intermetallic LuOsBe (No. 194) was studied in DFT-r2SCAN, where its ρ equals 12.64 g/cm³, its energy relative to the most stable decomposition products equals 195 meV atom⁻¹, its cohesive energy E_c equals 5.56 eV/atom and its N(E_F) equals 0.54 per eV per atom.
When Pr2O2Se (P-3m1) is measured, the density is 6.65 g/cm³ (hexagonal). Within DFT-PBE, Pr₂O₂Se (No. 164) is found to have a ρ of 6.41 g/cm³ and an energy relative to the most stable decomposition products of -104 meV atom⁻¹.
Hg2FeWO6 (P-1) was studied in r2SCAN+U, where its ρ equals 10.01 g/cm³ and its energy relative to the most stable decomposition products equals 153 meV atom⁻¹.
AlNbO₄ (aluminum niobium oxide) (No. 216) was studied in DFT-r2SCAN, where its ρ equals 2.16 g/cm³ and its cohesive energy E_c equals 6.54 eV/atom.
Within r2SCAN+D4, ThMoO₇Te (No. 156) is found to have a ρ of 5.20 g/cm³.
Within r2SCAN+rVV10, Pb2HgF6 (P-62c) is found to have a ρ of 9.40 g/cm³, an energy relative to the most stable decomposition products of 0 meV atom⁻¹ and a cohesive energy E_c of 3.64 eV/atom.
Within DFT-r2SCAN, CoBeSi (Cmcm) is found to have a ρ of 5.42 g/cm³, a cohesive energy E_c of 4.69 eV/atom and a N(E_F) of 0.39 per eV per atom.
Li₂Ni₃F₁₂ (lithium nickel fluoride) (No. 2) was studied in DFT-r2SCAN, where its ρ equals 3.84 g/cm³, its energy relative to the most stable decomposition products equals 30 meV atom⁻¹ and its cohesive energy E_c equals 3.81 eV/atom.